hybrid DFT (HSE06) run on Pb3ZnS4 in P-43m finished: cell volume per atom = 31 Å^3/atom
hybrid DFT (HSE06) run on CsRb3Mg2Sn2 in Pm finished: theoretical smallest valence-to-conduction band gap at the same k-point = 0.766 eV
mBEEF run on Sc5Co4In in P4/mmm finished: theoretical VBM–CBM gap = 0.0 eV
vdW-DF3-opt1 run on ordered BaMgSi0.5Ge0.5 in Pmc21 (remark: doubtful: it includes the strain energy of another functional's geometry) finished: heat of formation = -0.5 eV atom⁻¹
BEEF-vdW run on Ir2NiCu2Al5 in Cm, (010) in-plane biaxial strain of +3% finished: electronic DOS in a window of about ±0.2 eV centered on the Fermi energy = 0.380 states/eV per atom
DFT (r2SCAN) run on CaGa4O7 in C2/c, +1% uniaxial strain along [010] finished: maximum distance from Ga to its first-shell neighbors = 1.887 Å, strain averaged over the two transverse directions = -0.338 %
DFT (r2SCAN) run on AgSnTlS3 in Cmcm, +1.6% biaxial strain in the (001) plane finished: median photon energy hν for optical transitions = 3.632 eV, E(ε) − E(0) = 1.882 meV per atom, average in-plane stress (tensile positive) = 0.826 GPa
MACE-MPA-0 (machine-learned potential) run on ScMn2Ga4 in I4/mmm finished: c44 = 44.65 GPa, polycrystalline Poisson's ratio ν (Hill average) = 0.215, polycrystalline longitudinal sound velocity = 4.815 km/s, aggregate shear-wave velocity VS = 2.902 km/s, elastic Debye temperature θD = 383.9 K
r2SCAN+D3(BJ) run on Zr2TiS3Se3 in R3, -0.5% uniaxial strain along [11-20] finished: theoretical VBM–CBM gap = 0.5 eV
hybrid DFT (HSE06) run on Sr6SnSiNF in F-43m finished: heat of formation = -1.1 eV atom⁻¹
DFT (r2SCAN) run on Zr3WSe6 in R-3 finished: theoretical density = 6.976 g/cm3, mean NN distance = 2.634 Å, a = 6.569 Å, unit cell dimension c = 17.80 Å, mean distance d_avg of the 6 nearest atoms from the W site = 2.599 Å
PET-OMat-S (machine-learned potential) run on Cu2ZnZrSe4 in C2 finished: cell volume per atom = 24 Å^3/atom
DFT-PBEsol run on TbCo4Au in F-43m finished: electronic DOS in a window of about ±0.2 eV centered on the Fermi energy = 2.042 states/eV per atom, DOS spin polarization near EF = -86.97 %, largest single-site spin moment (m_max) = 5.785 μ_B
HSEsol run on MnFe4Co3 in Pmm2 (remark: doubtful: it relaxed to a cell whose proportions differ from the given one's by over 8%) finished: total magnetic moment per atom = 2.6 Bohr magnetons per atom
SG4 run on RbVN2 in Fd-3m, lattice fixed to that of CsVN2 finished: shear modulus (VRH average) = 37.26 GPa, VRH-averaged elastic modulus E = 99.55 GPa, c11 = 131.9 GPa, c12 = 85.64 GPa, c44 = 51.25 GPa
DFT-PBEsol run on Ti3NbMo4 in P4/mmm finished: electronic DOS in a window of about ±0.2 eV centered on the Fermi energy = 1.355 states/eV per atom
hybrid DFT (HSE06) run on Rb2ZnCdAs2 in P-4m2, on the lattice of Cs2ZnCdAs2 finished: theoretical smallest valence-to-conduction band gap at the same k-point = 0.487 eV
HLE17 run on ordered Hg0.4Zn0.6S0.2Se0.8 in R3m, lattice fixed to that of Cd2Zn3SSe4 finished: theoretical VBM–CBM gap = 0.8 eV
hybrid DFT (HSE06) run on LaNiAs2 in P4/nmm finished: theoretical VBM–CBM gap = 0.0 eV
PET-OMAD-S (machine-learned potential) run on B5P2AsSb2 in R3m, R3m configuration, 12% heteroatomic pairs finished: aggregate shear-wave velocity VS = 4.293 km/s, elastic Debye temperature θD = 580.9 K
PET-OMat-S (machine-learned potential) run on Ba2NiGe2O7 in P-421m finished: cell volume per atom = 17 Å^3/atom
EAM (force field) run on WPt4 in I4/m, (110) in-plane biaxial strain of +1.2% finished: E(ε) − E(0) = 2.096 meV per atom, average in-plane stress (tensile positive) = 1.720 GPa
HSE06+D3 run on C6H16B2Cl4N2 in P-1 finished: theoretical VBM–CBM gap = 7.4 eV
DFT-PBEsol run on In2Se in Pnnm finished: electronic DOS in a window of about ±0.4 eV centered on the Fermi energy = 0.308 states/eV per atom
HSE06+D3 run on LiH3N3C3Se3Cl in R3m, pressure: 4 GPa finished: theoretical VBM–CBM gap = 1.6 eV
MACE-MPA-0 (machine-learned potential) run on PbMg2Se2Te in Immm finished: cell volume per atom = 26 Å^3/atom
PET-OMat-S (machine-learned potential) run on MnIr4CuGa2 in P4/mmm (remark: not the ground state) finished: bulk modulus B = 228 GPa
LMBJ run on Li2HgSnSSe3 in Cm finished: hole effective mass (harmonic mean over directions) = 0.623 mₑ
MACE-MPA-0 (machine-learned potential) run on CaGa2Bi2 in P63/mmc finished: heat of formation = -0.3 eV atom⁻¹
DFT (r2SCAN) run on Ru5Co2 in C2/m, spiral order, spins rotating in 120° steps finished: electronic DOS in a window of about ±0.4 eV centered on the Fermi energy = 1.185 states/eV per atom, largest single-site spin moment (m_max) = 1.857 μ_B
HSE06+D3(BJ) run on AlSeF in C2/m finished: theoretical VBM–CBM gap = 4.5 eV
DFT-PBEsol run on TiSi in Cmmm finished: electronic DOS in a window of about ±0.2 eV centered on the Fermi energy = 0.538 states/eV per atom, average vF = 4.350 10⁵ m/s